DFT results

When NiCaSb₂ [#122] is calculated with RPBE (remark: relaxed again to a c axis 6% longer than its try's), the adsorption energy of atomic hydrogen at the GGA-RPBE level is 0.01 eV. When a (001)-oriented surface of Zr₈Ge₈Sb₂AsTe₅ [#99] is calculated with RPBE, the adsorption energy of atomic hydrogen at the GGA-RPBE level is -0.26 eV. When a (100)-oriented surface of AlCo₃Fe₂ [#129] is calculated with RPBE, the adsorption energy of atomic hydrogen at the GGA-RPBE level is -0.59 eV, the adsorption energy of atomic nitrogen at the GGA-RPBE level is -0.54 eV and the RPBE adsorption energy of H relative to that of N is -0.05 eV. We ran RPBE on a (112̄2)-oriented surface of Sn₄Ag₄Ni [#187] (slab: large) and found that its adsorption energy of atomic hydrogen at the GGA-RPBE level is -0.01 eV, its RPBE E_ad(CO) is -1.06 eV and its RPBE adsorption energy of H relative to that of CO is 1.05 eV. When a (001)-oriented surface of BiPt₃Mg₂ [#129] is calculated with RPBE, the adsorption energy of atomic hydrogen at the GGA-RPBE level is 0.24 eV. We ran RPBE on a (001)-oriented surface of ZnRh₂Te [#129] (slab: large) and found that its adsorption energy of atomic hydrogen at the GGA-RPBE level is -0.12 eV, its RPBE E_ad(OOH) is 4.76 eV and its RPBE adsorption energy of H relative to that of OOH is -4.88 eV. When a (100)-oriented surface of TaTi₆ScN₈ [#225] (slab: large) is calculated with RPBE, the adsorption energy of atomic hydrogen at the GGA-RPBE level is -0.11 eV. When a (0001)-oriented surface of Al₄Ni₁₄Co₂₆PrLiB₁₂ [#160] is calculated with RPBE, the adsorption energy of atomic hydrogen at the GGA-RPBE level is -0.56 eV. We ran RPBE on the (001) surface of Pd5Hg [C2/m] (slab: large) (remark: relaxed again to a volume 12% larger than its try's) and found that its adsorption energy of atomic hydrogen at the GGA-RPBE level is -0.09 eV, its adsorption energy of atomic sulfur at the GGA-RPBE level is -0.25 eV and its RPBE adsorption energy of H relative to that of S is 0.16 eV. We ran RPBE on a (110)-oriented surface of CoFe₃As₈ [#10] (slab: large) and found that its adsorption energy of atomic hydrogen at the GGA-RPBE level is -0.07 eV, its adsorption energy of atomic chlorine at the GGA-RPBE level is -0.37 eV and its RPBE adsorption energy of H relative to that of Cl is 0.30 eV. When the (101) surface of LuNiGe [Pnma] is calculated with RPBE, the adsorption energy of atomic hydrogen at the GGA-RPBE level is -0.67 eV, the adsorption energy of atomic carbon at the GGA-RPBE level is 2.50 eV and the RPBE adsorption energy of H relative to that of C is -3.17 eV. When a (010)-oriented surface of Pd₂Ca₂Ge [#64] (slab: large) is calculated with RPBE, the adsorption energy of atomic hydrogen at the GGA-RPBE level is -0.52 eV, the RPBE E_ad(CO) is -0.75 eV and the RPBE adsorption energy of H relative to that of CO is 0.23 eV. When a (010)-oriented surface of GaNiCo₅Fe₃Si₂ [#31] is calculated with RPBE, the adsorption energy of atomic hydrogen at the GGA-RPBE level is -0.58 eV, the RPBE E_ad(OH) is -0.11 eV and the RPBE adsorption energy of H relative to that of OH is -0.47 eV. We ran RPBE on a (101̄1)-oriented surface of ε-TiO and found that its adsorption energy of atomic hydrogen at the GGA-RPBE level is -0.74 eV. When the (001) surface of Ni2VPb [I4/mmm] (slab: large) is calculated with RPBE, the adsorption energy of atomic hydrogen at the GGA-RPBE level is -0.14 eV, the RPBE E_ad(OH) is 0.75 eV and the RPBE adsorption energy of H relative to that of OH is -0.89 eV. When a (201̄)-oriented surface of Sn₄Cu₅ [#5] (slab: large) is calculated with RPBE, the adsorption energy of atomic hydrogen at the GGA-RPBE level is 0.17 eV, the RPBE E_ad(CO) is -0.53 eV and the RPBE adsorption energy of H relative to that of CO is 0.71 eV.